Simulation summary

compound; symmetry; case; method; remark; result
interstitial H in amorphous In-Ga-O with an In/Ga atomic ratio of 2/1; -; q = -1, H–In = 1.75 Å, nearest O at 2.52 Å from H; r²SCAN; "a learned potential made the glass; this method's wavenumbers just missed their lab check"; "highest harmonic vibrational frequency of H 1685 1/cm; QTAIM charge of H -0.40 e"
W5Si3; I4/mcm; randomly distributed Si_W substitutional defects, c = 6.2/100 per lattice site, or 10% relative to W sites only; GGA-PBEsol; -; "typical Si–Si NN distance 2.47 Å; typical d_NN(Si→W) 2.50 Å; typical W–W NN distance 2.74 Å"